compound; method; remark; result
amorphous Hf75Ti25 oxide; r²SCAN+rVV10; a learned potential made the glass; "mass density (ρ) 8.208 g/cc; elastic modulus 144.865 GPa; average number of nearest neighbors per cation 6.265; average distance between bonded atoms 2.071 Å; formation energy per atom -3.620 eV per atom"
amorphous Ge22Sb20Te33Se25; r²SCAN+rVV10; a learned potential made the glass; mass density (ρ) 5.34 g/cc
amorphous 44.2SiO2·39.5SrO·16.3La2O3; a learned potential; -; "mass density (ρ) 4.393 g/cc; atomic density 64.311 atoms/nm³; coordination number averaged over all cations 5.868"
amorphous Ge29Si21Te42Se8; r²SCAN+rVV10; a learned potential made the glass; mass density (ρ) 4.65 g/cc
amorphous 71SiO2·29CaO; r²SCAN+rVV10; a learned potential made the glass; "mass density (ρ) 2.577 g/cc; elastic modulus 64.020 GPa; average number of nearest neighbors per cation 4.605; average distance between bonded atoms 1.927 Å; formation energy per atom -3.082 eV per atom"
amorphous In67Hf19Zn14 oxide; r²SCAN+rVV10; a learned potential made the glass; "mass density (ρ) 7.328 g/cc; elastic modulus 116.230 GPa; average number of nearest neighbors per cation 5.572; average distance between bonded atoms 2.129 Å; formation energy per atom -2.176 eV per atom"
amorphous 91HfO2·9SiO2; r²SCAN+rVV10; a learned potential made the glass; "mass density (ρ) 8.772 g/cc; elastic modulus 152.055 GPa; average number of nearest neighbors per cation 6.121; average distance between bonded atoms 2.075 Å; formation energy per atom -3.656 eV per atom"
amorphous Co63Nb13B24; r²SCAN; a learned potential made the glass; mass density (ρ) 8.30 g/cc
amorphous 41ZrO2·37HfO2·22GeO2; r²SCAN+rVV10; a learned potential made the glass; mass density (ρ) 6.68 g/cc
amorphous Hf0.54Mg0.38Sr0.08O1.405N0.09; r²SCAN+rVV10; a learned potential made the glass; mass density (ρ) 7.22 g/cc
amorphous Si0.95Ti0.05O1.217N0.522; a learned potential; -; "mass density (ρ) 2.586 g/cc; atomic density 76.369 atoms/nm³; coordination number averaged over all cations 4.019"
amorphous 91ZrO2·9TiO2; r²SCAN+rVV10; a learned potential made the glass; "mass density (ρ) 5.379 g/cc; elastic modulus 142.611 GPa; average number of nearest neighbors per cation 6.465; average distance between bonded atoms 2.114 Å; formation energy per atom -3.630 eV per atom"
amorphous Al0.85Sc0.15O1.225N0.183; r²SCAN+rVV10; a learned potential made the glass; mass density (ρ) 3.21 g/cc
amorphous Si0.8Al0.2O0.407N0.996; r²SCAN+rVV10; a learned potential made the glass; "mass density (ρ) 3.009 g/cc; elastic modulus 220.898 GPa; average number of nearest neighbors per cation 4.055; average distance between bonded atoms 1.751 Å; formation energy per atom -1.606 eV per atom"
amorphous Ge35Sb14Se51; r²SCAN+rVV10; a learned potential made the glass; "mass density (ρ) 4.874 g/cc; elastic modulus 25.406 GPa; ⟨CN⟩ 2.897; average distance between bonded atoms 2.524 Å; formation energy per atom -0.124 eV per atom"
amorphous Ge6Sb9Se6S79; r²SCAN+rVV10; a learned potential made the glass; "mass density (ρ) 2.755 g/cc; elastic modulus 12.919 GPa; ⟨CN⟩ 2.235; average distance between bonded atoms 2.230 Å; formation energy per atom -0.023 eV per atom"
amorphous B39Al35Si26 oxide; r²SCAN+rVV10; a learned potential made the glass; "mass density (ρ) 2.286 g/cc; elastic modulus 59.131 GPa; average number of nearest neighbors per cation 3.692; average distance between bonded atoms 1.602 Å; formation energy per atom -2.839 eV per atom"
amorphous 78.8ZrO2·21.2Ta2O5; r²SCAN+rVV10; a learned potential made the glass; mass density (ρ) 6.49 g/cc
amorphous Mg0.59Si0.41O1.171N0.16; a learned potential; -; "mass density (ρ) 2.789 g/cc; atomic density 83.605 atoms/nm³; coordination number averaged over all cations 4.516"
amorphous 38.4In2O3·40SnO2·14.4Ga2O3·7.2Al2O3; r²SCAN+rVV10; a learned potential made the glass; mass density (ρ) 6.26 g/cc
amorphous Sb34Te30Se36; r²SCAN+rVV10; a learned potential made the glass; "mass density (ρ) 5.474 g/cc; elastic modulus 18.858 GPa; average distance between bonded atoms 2.738 Å; formation energy per atom -0.092 eV per atom"
amorphous Hf55Si37Zr8 oxide; r²SCAN+rVV10; a learned potential made the glass; "mass density (ρ) 6.205 g/cc; elastic modulus 99.276 GPa; average number of nearest neighbors per cation 5.285; average distance between bonded atoms 1.964 Å; formation energy per atom -3.401 eV per atom"
amorphous Co50Fe21Nb12Si17; r²SCAN; a learned potential made the glass; mass density (ρ) 7.88 g/cc
amorphous Ge37Sb14Te39Se10; r²SCAN+rVV10; a learned potential made the glass; mass density (ρ) 5.54 g/cc
amorphous 61.3Al2O3·30.6SiO2·8.1ZrO2; r²SCAN+rVV10; a learned potential made the glass; "mass density (ρ) 3.227 g/cc; elastic modulus 145.491 GPa; average number of nearest neighbors per cation 4.646; average distance between bonded atoms 1.812 Å; formation energy per atom -3.177 eV per atom"
amorphous Mg0.49Si0.45Ti0.06O0.936N0.382; a learned potential; -; "mass density (ρ) 2.849 g/cc; atomic density 83.299 atoms/nm³; coordination number averaged over all cations 4.460"
amorphous 78.1ZnO·7In2O3·9.6HfO2·5.3SnO2; r²SCAN+rVV10; a learned potential made the glass; "mass density (ρ) 6.420 g/cc; elastic modulus 108.654 GPa; average number of nearest neighbors per cation 4.668; average distance between bonded atoms 2.033 Å; formation energy per atom -1.855 eV per atom"
amorphous Ge6Sb6Te88; r²SCAN+rVV10; a learned potential made the glass; mass density (ρ) 5.74 g/cc
amorphous 60.2ZnO·13.9Ga2O3·19.3ZrO2·6.6Al2O3; r²SCAN+rVV10; a learned potential made the glass; "mass density (ρ) 5.109 g/cc; elastic modulus 101.053 GPa; average number of nearest neighbors per cation 4.567; average distance between bonded atoms 1.968 Å; formation energy per atom -2.285 eV per atom"
amorphous 84HfO2·16MgO; r²SCAN+rVV10; a learned potential made the glass; mass density (ρ) 8.86 g/cc
amorphous Zr52Ni38Mg10; r²SCAN; a learned potential made the glass; "mass density (ρ) 6.699 g/cc; ⟨CN⟩ 12.19; average distance between bonded atoms 2.939 Å; formation energy per atom -0.196 eV per atom"
amorphous Ge24As37Se39; r²SCAN+rVV10; a learned potential made the glass; mass density (ρ) 4.57 g/cc